Simulation summary

- ordered Cs0.5Rb0.5ScSe2 in No. 12, -1.5% uniaxial deformation along [001]: PBE (remark: doubtful) average electron effective mass 0.64 m_0
- tellurium tetrafluoride (TeF4) in No. 19: PBEsol+D3(BJ) hole effective mass (harmonic mean over directions) 0.690 m_0
- ordered Hf0.5Ti0.5SSe in No. 5, same cell size and shape as HfSnS2Se2: PBEsol average nearest-neighbor distance 2.324 Å, mean Ti-site bond distance (CN = 4) 2.325 Å
- C in Fd-3m, -1% uniaxial strain along [110]: Tersoff (force field) energy difference ΔE with respect to the unstrained lattice 2.184 meV/atom, axial stress under uniaxial loading (tensile positive) -12.43 GPa
- bridgmanite (MgSiO3) in Pnma: HSE06 theoretical band gap E_g 7.80 eV; vs experiment: MgSiO3 (enstatite, Pbca): band gap = 8.8 eV (300 K, normal-incidence specular reflectance)
- Na2TiMoO6 in P4/mmm: AM05 (remark: doubtful) density of states within about 0.2 eV of the Fermi energy 0.080 states/eV per atom
- zinc-blende cadmium sulfide in No. 216, at 2 gigapascals: r2SCAN average electron effective mass 0.15 m_0; vs experiment: CdS (wurtzite, P63mc) at ambient pressure: electron mass = 0.21 m_e (300 K)
- Lu2GaAlO6 in C2/m: revTPSS hole effective mass (harmonic mean over directions) 2.518 m_0
- ordered Ta0.5Nb0.5Se0.5S0.5Te in No. 156, at 2 gigapascals: r2SCAN+D3(BJ) theoretical band gap E_g 0.00 eV
- RuCuAl2 in No. 65: PBE density of states within about 0.4 eV of the Fermi energy 0.523 states/eV per atom
- ordered W0.75Mo0.25O3 in No. 107, ε_biax = +2.4% in the (001) plane: PW91 theoretical band gap E_g 0.22 eV
- In3BP2As2 in No. 6: PBEsol volume per atom 22.8 Å^3/atom